{"formula": "Ta_5 on single-layer MoTe2", "case": "unreacted with the surface", "xc": "PBEsol", "remark": "the same calculation in r2SCAN+rVV10 missed its lab check; the flat form isn't level", "energy change on going from the flat-lying to the heaped or upright form [eV]": -1.96}
{"formula": "CCCHCO(ads) → CCHCC(ads) + O(ads) on the Ir(100) surface", "xc": "harmonic transition-state theory on rev-vdW-DF2", "remark": "this method missed its lab check on barriers", "log10(k_1/s⁻¹), forward step, T = 200 °C": 0.0, "log10(k_1/s⁻¹), forward step, T = 300 °C": 2.1, "log10(k_1/s⁻¹), forward step, T = 400 °C": 3.6, "common logarithm of the rate constant of the back reaction in s⁻¹ per site, at 300 °C and unit coverages": 4.5}
{"formula": "amorphous InGaO_x (In/Ga = 1/2)", "case": "O atom (bonded to 1 In and 2 Ga; 2.79 Å from the defect) at an O vacancy (charge 0; the missing O was bonded to 3 Ga; nearest metals Ga at 1.6 Å, Ga at 2.0 Å, Ga at 2.1 Å, In at 3.3 Å and Ga at 3.4 Å)", "xc": "r²SCAN", "remark": "not checked against measurements; a learned potential made the glass; includes a lasting rearrangement of the glass; with the core hole its sign may differ", "initial-state ΔBE(O 1s) vs. the O mean in the defect-free film [eV]": -0.14, "initial-state O 1s core-level shift (CLS) from the same atom's binding energy in the pristine structure [eV]": 0.09}
{"formula": "AlN (aluminum nitride)", "case": "H–Be defect pair (H(i)–Be(Al)), charge -1, spin 1/2, about Cs symmetry, nucleus: Al with 4 N at 1.90 to 1.92 Å and 1 H at 2.05 Å, 2.05 Å from the atom with the most spin", "xc": "HSE06", "remark": "this charge is never the stable one", "local spin population from Voronoi analysis [electrons]": 0.006, "s-orbital spin population in the atom's PAW sphere [electrons]": -0.001, "p-projected spin magnetization within the atom's PAW sphere [electrons]": -0.001, "d-orbital spin population in the atom's PAW sphere [electrons]": 0.007}
{"formula": "amorphous InZnO_x (In/Zn = 5/1)", "case": "O atom (bonded to 4 In at 2.12 to 2.38 Å), defect-free, quenched sample 6", "xc": "r2SCAN with semicore states", "remark": "such values missed their lab check; a learned potential made the glass", "¹⁷O quadrupole coupling constant (C_Q) [MHz]": -2.07}
{"formula": "beta-Ga2O3", "sg": "C2/m", "case": "Pd on Ga's site, octahedral Ga site, charge +1, no free-carrier scattering, averaged over directions", "xc": "r2SCAN + T-matrix and Boltzmann transport", "remark": "this method missed its lab check on dopants that give free carriers; the defect's scattering is probably a little low", "defect concentration for a 10% reduction in lattice thermal conductivity at 300 K [cm^-3]": 2.1e+20}
{"formula": "amorphous indium gallium zinc oxide with an atomic ratio of In:Ga:Zn = 1:2:1", "case": "O atom (neighbours Ga at 1.81 Å (which has 4 O), Zn at 1.98 Å (4 O), In at 2.06 Å (5 O)), defect-free, quenched sample 5, 1 eV broadening, energy scale calibrated to ZnO's measured peak", "xc": "LAK with a full core hole on r2SCAN geometries", "remark": "not checked against measurements; a learned potential made the glass", "absolute height of the 1st of 3 peaks in the oxygen K-edge absorption spectrum [Mb]": 0.79, "O K-edge XAS peak cross-section (peak 2 of 3) [Mb]": 1.08, "O K-edge XANES peak cross-section (peak 3 of 3) [Mb]": 0.36}
{"formula": "hexagonal AlTi2N", "sg": "P6_3/mmc, #194", "case": "MAX-phase structure, in shear on (10-10) along [-12-10], other stresses relaxed", "xc": "PBEsol", "remark": "the same calculation in r2SCAN missed its lab check", "theoretical shear strength at the first true-stress peak [GPa]": 22.0}
{"formula": "bare TiN(100)", "case": "surface Ti atom (bonded to 5 N, and to C of the adsorbate; level with the adsorbate-free surface's top heavy atom) beside intact adsorbed CF3, coverage 0.86 per nm²", "xc": "PBEsol ΔSCF on r2SCAN+rVV10 geometries", "remark": "its lab check passed, but had no case like this; its calibration, in a metal, may not carry over", "BE(Ti 2p3/2) relative to the Fermi edge with single-line experimental calibration [eV]": 454.86}
{"formula": "m-hafnia", "case": "Si–Sc defect pair (SiHf–ScHf), charge 0, spin 1/2, about C1 symmetry, nucleus: O with 1 Si at 1.73 Å and 1 Hf at 2.21 Å, with the most spin", "xc": "r2SCAN on HSE06 geometries", "remark": "a lower, rearranged state exists; in a test radical the isotropic part was over 25% off the all-electron value", "¹⁷O isotropic hyperfine coupling constant [MHz]": -92.0, "electron–nuclear dipolar coupling constant T for ¹⁷O (A∥ = A_iso + 2T) [MHz]": -81.2}
{"formula": "beta-silicon nitride", "sg": "P6_3/m, #176", "case": "As dopant on a N site (AsN), 6h N site, neutral, As relaxed off the site", "xc": "PBEsol (partly with r2SCAN force constants) + T-matrix", "remark": "not checked against measurements; this method makes the pure crystal's conductivity far too high", "lowest resonance frequency in phonon scattering from the phase shifts, including broad resonances [THz]": 3.2}
{"formula": "amorphous InGaO_x (In/Ga = 2/1)", "case": "Ga atom (bonded to 4 O; 2.83 Å from the defect) at interstitial H (charge -1; as a hydroxyl; nearest metals Ga at 2.4 Å, In at 2.7 Å, In at 2.8 Å, Ga at 2.8 Å and In at 3.0 Å)", "xc": "LAK on r2SCAN geometries", "remark": "such values missed their lab check; a learned potential made the glass; it may ionize in a larger cell; metals trap two of the electrons, and in HSE06 such forms are almost never as stable as charge +1", "⁷¹Ga NMR quadrupolar coupling parameter C_Q [MHz]": 29.1}
{"formula": "zinc-blende InP", "sg": "F-43m", "case": "Tc on In's site, in its lowest form at each charge", "xc": "HSE06", "formation enthalpy change ΔH_f of the defect (q = +2, E_F = E_VBM) at +1.5% hydrostatic volumetric strain [meV]": 48, "ΔE^f (q = +2, E_F = E_v, σ ∥ [110], ε = +1%) [meV]": 78}
{"formula": "MoO2Cl2 adsorbed on Si-terminated tetragonal MoSi2(112) precovered with 5.6 I per nm²", "case": "1.24 nm² cell", "xc": "optB88-vdW//rev-vdW-DF2", "remark": "the same calculation in rev-vdW-DF2 missed its lab check on clean surfaces; the surface itself rearranges; the layer rearranges into a higher form than its reference, and a lower one may exist; the search may have missed a lower arrangement of the layer", "E_ads (negative if bound) [eV]": -1.65}
{"formula": "wet-etch step in which aqueous F⁻ breaks the Si-O bond of the SiO2 cluster model Si(OH)3-OSi(OH)2F", "case": "3 further explicit waters, etchant at 1 mol/L, associative path", "xc": "ωB97M-V/SMD//B3LYP-D4", "remark": "this method missed its lab check", "Gibbs free energy barrier at 25 °C (largest rise from the reactants or any preceding minimum) [kJ mol⁻¹]": 46.3, "log10 of the Eyring rate constant per bond (s⁻¹) at 25 °C and 1 M etchant": 4.7, "dilute-limit log k at 25 °C (k = second-order Eyring rate constant per bond in M⁻¹ s⁻¹)": 5.7}
{"formula": "transition state of the gas-phase protolysis Rh(Me-amd)(CO)2 + CH3SH → Rh(CH3S)(CO)2 + HMe-amd", "case": "singlet path; HMe-amd: N,N'-dimethylacetamidine, Me-amd: N,N'-dimethylacetamidinate", "xc": "ωB97X-D3(BJ)", "r(Rh–N) for the bond being broken [Å]": 2.06, "Mayer bond order for the Rh-N bond being cleaved": 0.65, "r(H–S) for the bond being broken [Å]": 1.34, "Mayer bond order for the H-S bond being cleaved": 0.94, "Rh···S separation in the nascent bond [Å]": 2.51, "MBO of the forming Rh–S bond": 0.44}